First-principles data

We ran HISS on Ti_Zn with added H near the a-HfO2/a-InGaZn4O7 interface (in the amorphous InGaZn4O7, 2.0 Å away from interface 1) (remark: one site in one model; shallow levels aren't counted) and found that its stable charge q between the valence and conduction band edges of a-InGaZn4O7 is 3 e.
We ran DFT-r2SCAN on O vacancy in the vicinity of the a-InGaZn4O7/a-Al2O3 interface (in the amorphous Al2O3, 0.1 Å away from interface 1) (remark: one site in one model; shallow levels aren't counted; a nearby site is lower; a lower state of another sort isn't counted; a lower structure may be missing) and found that its stable charge q between the valence and conduction band edges of a-InGaZn4O7 is 2 e.